Benchmark for PCl5 (P4/n)

### Formation energy
| source | value | notes |
|---|---|---|
| r2SCAN+rVV10 | -0.817 eV/atom | calculated |
| r2SCAN+D4 | -0.795 eV/atom | calculated |
| HSE06+D3 | -0.754 eV/atom | calculated |
| experiment | -443.5 kJ/mol, or -0.7661 eV/atom | formation enthalpy, 298 K |
| experiment | -463.2 kJ/mol, or -0.8001 eV/atom | formation enthalpy, tetragonal, 298 K |

### Density
| source | value | notes |
|---|---|---|
| r2SCAN+D4 | 2.19 g/cm³ | calculated |
| HSE06+D3 | 2.23 g/cm³ | calculated |
| r2SCAN+rVV10 | 2.25 g/cm³ | calculated |
| experiment | 2.1 g/cm³ | tetragonal |
| experiment | 2.12 g/cm³ | tetragonal, X-ray density, X-ray diffraction |
| experiment | 2.11 g/cm³ | 293 K |
| experiment | 2.114 g/cm³ | single crystal, 298 K |